crystal; symmetry; case; theory; remark; result; observed
Cu1 S1 Sb1; #62; substitutional niobium impurity at the antimony site, 1 of 8 replaced; DFT-r2SCAN; -; "net spin moment of the cell 1.974 μB; largest spin moment on one atom 1.140 μB"; -
Cu4 Ga1 Pt1 (101̄0) surface; #164; 7.2 Å thick; SG4; -; work function 4.77 eV; -
Pd1 Tl1 Yb1; #157; -; DFT-r2SCAN; doubtful; density of states within about 0.4 eV of the Fermi level 3.746 states/eV per atom; -
Pt1 Se4 Ta2 Te2; #12; -; r²SCAN+rVV10; -; volume 23.9 Å³ per atom; -
As2 Fe1 O1; #26; neutral oxygen vacancy defect, 32-site supercell; GW (G0W0@r²SCAN); -; "computed widest gap near the Fermi level 0.778 eV; computed gap between filled and empty levels 0.778 eV"; -
Al2NP; Pmc21; (110) surface, 15.1 Å film; HLE17; -; electron affinity 4.40 eV; -
Ge2 N8 Si1 Sn3; #8; neutral silicon antisite on the tin site (4-fold site), 28-atom supercell, referenced to the pure elements; DFT-r2SCAN; -; defect formation energy -1.73 eV; -
Rh6 Sc5 Zr1; #12; -; DFT-r2SCAN; -; "lattice constant a 4.576 Å; lattice constant b 13.72 Å; lattice constant c 6.417 Å"; -
Ni4 Ti3; #148; substitutional zirconium impurity at the nickel site (8-fold site), 6.25% Zr-doped; DFT-PBEsol; -; density of states within about 0.4 eV of the Fermi level 0.953 states/eV per atom; -
ζ-Ti₄N₃; -; -; MACE-MPA-0 (machine-learned potential); doubtful: the cell is unstable against strain in DFT; "shear modulus (Hill average) 90.10 GPa; Young's modulus (Hill average) 237.7 GPa; elastic constant C11 426.6 GPa; elastic constant C12 103.9 GPa; elastic constant C13 120.1 GPa; elastic constant C33 429.4 GPa"; -
Cu1 Ga2 Te4; #111; neutral tellurium vacancy defect, 28-site supercell; BEEF-vdW; -; density of states within about 0.4 eV of the Fermi level 0.386 states/eV per atom; -
arsenic selenide; #12; substitutional manganese impurity at the arsenic site (6-fold site), 1 of 12 replaced; GW (G0W0@r²SCAN); doubtful; computed widest gap near the Fermi level 0.503 eV; undoped As2Se3 (amorphous): optical gap 1.76 eV (300 K, liquid quenched)
Co2 Ge2 Y1; #67; substitutional palladium impurity at the cobalt site (5-fold site), 1 of 12 replaced; DFT-HSE06; -; density of states within about 0.4 eV of the Fermi level 0.434 states/eV per atom; -
Hg2 Te7 Zn5; #160; -; DFT-PBEsol; doubtful: it relaxed to a cell whose proportions differ from the given one's by over 8%; "computed widest gap near the Fermi level 0.255 eV; computed gap between filled and empty levels 0.255 eV"; -
Hf1 S3 Te3 Zr2; #1; atomically thin sheet, 1 monolayer; DFT (LDA); -; electron affinity 5.26 eV; -
Cl4 Mg1 Tl2 (001) surface; #12; 15.1 Å thick; PET-MAD-S 1.6 (machine-learned potential); -; surface energy 0.12 J/m²; -
Ba3In2Sn3; P21/m; Bi substituting for Sn (9-fold site), 1 in 12; r²SCAN+rVV10+SOC; -; density of states within about 0.4 eV of the Fermi level 0.417 states/eV per atom; -
Au12 In6 Pd1; #148; -; DFT-r2SCAN; -; energy of formation -0.16 eV per atom; -
Nb4 S7 Se1; #156; -; HSE06+D3(BJ); -; energy of formation -1.18 eV per atom; -
Hf1 In2 O5; -; (001) surface slab, around 11 Å in thickness, indices relative to the ordered structure's axes, outermost In exchanged for Ga; TASK; -; electron affinity 3.14 eV; -
Ca1 In2 Ni2 (010) surface; #12; 11.9 Å thick; r²SCAN+rVV10; -; computed band gap 0.00 eV; -
As1 S2 Sc3; #164; -; DFT-PBEsol; -; energy of formation -1.83 eV per atom; -
B2 V2 Zr1 (100) surface; #139; 6.8 Å thick; mBEEF; -; work function 4.18 eV; -
Al1 Mn3 Sc2; #166; -; PBEsol+SOC; -; density of states within about 0.4 eV of the Fermi level 0.992 states/eV per atom; -